Computed values

* TlIF6 (R-3m): r²SCAN electron density of states mass 3.1 m_e, effective density of conduction states at 300 K 1.4e+20 per cm³, distance to the next conduction band 0.29 eV, hole mass 1.5 m_e, hole density of states mass 2.1 m_e, effective density of valence states at 300 K 7.5e+19 per cm³
* O12SeTm6 (R-3): r²SCAN formation energy -3.35 eV per atom
* Pt5Sc3 (Cmmm): r²SCAN reflectance (450 nm) 50 %, reflectance (550 nm) 49 %, reflectance (633 nm) 55 %, reflectance (650 nm) 56 %
* CdCl6SrTl2 (R-3): r²SCAN + spin-orbit coupling valence spin splitting 0.00 meV, valence spin splitting coefficient α 0.00 eV Å, conduction spin splitting 0.00 meV, conduction spin splitting coefficient α 0.00 eV Å
* Al11RuY (C2/m), Mössbauer signal from 99Ru nuclei: r²SCAN isomer shift against Ru metal (Ru) -0.39 mm/s, quadrupole coupling (Ru) -0.13 mm/s, field gradient Vzz (Ru) -1.71 ×10²¹ V/m², field gradient's asymmetry (Ru) 0.79
* BaHoAuTe3 (Cmcm): HSE (remark: 4f levels left out) theoretical band gap 1.15 eV
* Br3ClCs2Pb (Immm): r²SCAN+rVV10 distance to the next valence band 1.27 eV
* Ag2La7Ru2 (Imm2): r²SCAN electrons per atom (filled shells, Ag 4d) 9.7, band centre from the Fermi level (filled shells, Ag 4d) -5.17 eV
* ZrMoN (P4/nmm): r²SCAN elastic constant (C11) 475 GPa, elastic constant (C12) 144 GPa, elastic constant (C13) 155 GPa, elastic constant (C33) 455 GPa, elastic constant (C44) 118 GPa, elastic constant (C66) 185 GPa
* RbSbSr (Pnma): r²SCAN+rVV10 hole mass (along a) 4.0 m_e, hole mass (along c) 4.2 m_e, hole mass (along b) 4.3 m_e
* AsGeHf2 (R-3m): r²SCAN absorption of a small sphere in water (400 to 700 nm) 11 μm²/μm³, absorption of a small sphere in water (700 to 1350 nm) 9.9 μm²/μm³
* B2Hf2Ru5Si (P4/mbm): r²SCAN states at Fermi level with spin-orbit coupling 0.37 per eV per atom, cohesive energy with spin-orbit coupling 6.76 eV/atom